Computed values

YTe (P63/mmc)
functional: r²SCAN+rVV10
hyperbolic bandwidth: 0.00 eV
mean imaginary part of the interband dielectric function from 800 to 2500 nm: 35

La$_{3}$BiTe$_{2}$ (Cmmm, orthorhombic)
functional: r²SCAN+rVV10
imaginary part of the interband dielectric function at 3 eV: 6.3
imaginary part of the interband dielectric function at 5 eV: 11

CaLaPd5Ga2 (P4/mmm)
functional: DFT (r2SCAN)
shear modulus of elasticity: 36.1 GPa
modulus of elasticity: 96.9 GPa
Poisson ratio: 0.34
density ρ: 8.39 g/cm^3
bulk modulus of elasticity: 101 GPa
elastic anisotropy (universal index): 0.23

CuMn$_{2}$F$_{9}$ (C2/m, monoclinic)
functional: r²SCAN+U
magnetic moment at the Cu site: -0.83 Bohr magnetons
magnetic moment at the Mn site: 2.92 Bohr magnetons

Ca$_{8}$Ni$_{2}$Ag (P$\bar{1}$, triclinic)
functional: DFT (r2SCAN)
second-order elastic constant C$_{24}$: 0.1 GPa
second-order elastic constant C$_{25}$: -0.8 GPa
second-order elastic constant C$_{26}$: -2.8 GPa
second-order elastic constant C$_{34}$: 2.2 GPa
second-order elastic constant C$_{35}$: 5.7 GPa
second-order elastic constant C$_{36}$: -3.3 GPa

V$_{6}$F$_{13}$ (P$\bar{1}$, triclinic)
functional: r²SCAN+U
m$_{h}$* along b: 3.1 m0

MnIr$_{2}$Te$_{6}$ (C2/m, monoclinic)
functional: DFT (r2SCAN)
μ$_{0M}$: 0.16 T
spin polarization at the Fermi level: 9 %

TiV2 (I4/mmm)
functional: DFT (r2SCAN)
electron occupation of the 3d subshell per titanium atom: 3.0
centroid of the occupied Ti 3d PDOS (E$_{F}$ = 0): -1.43 eV
electron occupation of the 3d subshell per vanadium atom: 3.9
centroid of the occupied V 3d PDOS (E$_{F}$ = 0): -1.58 eV

Ca3Hf2ZrP6 (C2/m)
functional: DFT (r2SCAN)
position of the reflectivity dip: 420 nm
minimum reflectance of the dip: 27 %

La$_{6}$P$_{2}$TeS$_{3}$ (C2/m, monoclinic)
functional: hybrid DFT (HSE06)
bandgap calculated with spin–orbit coupling (SOC): 0.00 eV

La$_{2}$Pd$_{4}$InSb$_{3}$ (P$\bar{4}$m2, tetragonal)
functional: DFT (r2SCAN)
ε$_{1}$ at 633 nm: 1.5
optical dielectric constant (imaginary part, 633 nm): 15

Sr3IrO6 (R-3)
functional: hybrid DFT (HSE06)
theoretical E$_{g}$^dir: 2.24 eV